Calculated properties

1. GdP [Fm-3m]: HSE06 (remark: doubtful: it includes the strain energy of another functional's geometry) formation energy -1.73 eV/atom
2. Ta6C5N [Amm2]: PET-MAD-S 1.6 (machine-learned potential) formation energy -0.49 eV/atom
3. ordered Hf2.5Zr0.5Co [Cm]: PBEsol formation energy -0.23 eV/atom
4. AgCu2AsS4 [Pmn21]: r²SCAN+D3(BJ) (remark: doubtful: it includes the strain energy of another functional's geometry) formation energy -0.27 eV/atom
5. ordered Zr1.5Ti2.5CoAg3 [I4mm]: PBEsol (remark: doubtful: it relaxed to a cell whose proportions differ from the given one's by over 8%) formation energy -0.09 eV/atom
6. ZnGa2PoTe3 [Cm]: LDA (remark: doubtful: it includes the strain energy of another functional's geometry) formation energy -0.22 eV/atom
7. HgCd2S2Se [Cmc2_1]: PBEsol formation energy -0.46 eV/atom
8. V2PtTe6 [C2/m], atomically thin sheet, 1-layer: r²SCAN+D3(BJ)-ATM (remark: doubtful: it includes the strain energy of another functional's geometry) formation energy -0.34 eV/atom